With DD-PBE0 on HSE06 geometries, we obtain for Na on Mg's site next to a vacancy of Mg in MgO (Fm-3m) (charge -1, spin 1, about C2v symmetry, nucleus: Mg with 6 O at 2.02 to 2.17 Å, 2.17 Å from the atom with the most spin, mean of 2 alike) a ²⁵Mg NQCC of 5.70 MHz and a N↑ − N↓ in the atom's Voronoi cell of 0.010 electrons.